{"compound": "amorphous InGaZnO4 of low density (5.53 g/cm³)", "system": "Ga atom (bonded to 4 O at 1.80 to 1.85 Å), defect-free, quenched sample 7", "method": "r2SCAN with semicore states", "remark": "such values missed their lab check; a learned potential made the glass", "quadrupole coupling C_Q of ⁷¹Ga [MHz]": 16.0}